Within DFT-r2SCAN, rhombohedral KRhF6 in R-3 is found to have a volume of 14.3 Å³ per atom.
Within HISS, the (001) facet of tetragonal ordered Ta0.8Nb0.2 in I4/m (t_film = 9.8 Å) is found to have a work function of 3.69 eV.
Within DFT-PBEsol, rhombohedral KNaBeGeCl6 in R3 is found to have a theoretical band gap of 3.95 eV.
Within DFT (LDA), Zn(Cu) in tetragonal Sr2Cu2SSeF2 in P4mm (1/8 substitution) (remark: doubtful: it includes the strain energy of another functional's geometry) is found to have a substitution energy of 1.27 eV.
Within DFT-HSE06, orthorhombic Ta4ScV7 in Cmm2 (closely spaced dopants) (remark: doubtful: the average over energy may be far from the value at the Fermi level itself, and can even change the other way) is found to have a density of states within about 0.4 eV of the Fermi level of 0.976 states/eV per atom.
Na4CdAs2 in R-3m was studied in DFT-PBEsol, where its volume equals 28.0 Å³ per atom.
V(Ge)^× in hexagonal YIr6Ge3Si in P-6m2 (33-atom supercell, referenced to the pure elements) was studied in DFT-PBEsol, where its formation energy equals 3.40 eV.
hexagonal Ti4AgC3 in P63/mmc was studied in DFT-HSE06, where its formation energy equals -0.82 eV per atom.
Within SevenNet-l3i5 (machine-learned potential), rhombohedral ordered MgAl0.5Ga1.5O4 in R-3m is found to have a transverse speed of sound in a polycrystal of 4.028 km/s and an elastic Debye temperature of 611.3 K.
Sc3PdNi2 in P4/mmm was studied in PET-OMat-S (machine-learned potential) (remark: without LO-TO splitting), where its highest zone-center phonon equals 246 cm⁻¹.
Hf5ZrN6 in P-6 was studied in DFT-PBEsol, where its density of states within about 0.4 eV of the Fermi level equals 0.540 states/eV per atom and its energy of mixing from ZrN and HfN in the P-62m structure equals 6.536 meV/atom.
Within PET-OMat-S (machine-learned potential), monoclinic Pd5Au7 in C2/m is found to have a shear modulus (Hill average) of 32.80 GPa, a Young's modulus (Hill average) of 91.70 GPa, a Poisson's ratio (Hill average) of 0.398, a longitudinal speed of sound in a polycrystal of 3.506 km/s, a transverse speed of sound in a polycrystal of 1.444 km/s and an elastic Debye temperature of 189.9 K.
LiVTiSe4 in Cm was studied in MACE-MPA-0 (machine-learned potential), where its volume equals 20.5 Å³ per atom.
Within r2SCAN+rVV10, Cd(Bi) (site 2 of 2) in trigonal GeBi4Te7 in P-3m1 (1/12 substitution) is found to have a substitution energy of 0.34 eV.
Ir(i)^× in tetragonal IrAl5 in I4/mcm (48-atom simulation cell, Al-rich chemical potentials) was studied in rev-vdW-DF2 (remark: doubtful: it includes the strain energy of another functional's geometry), where its formation energy equals 1.74 eV.
Within BLYP, V(C)^× in rhombohedral TiCrC in R3m (36-atom supercell, referenced to the pure elements) (remark: doubtful: it includes the strain energy of another functional's geometry) is found to have a formation energy of 1.62 eV.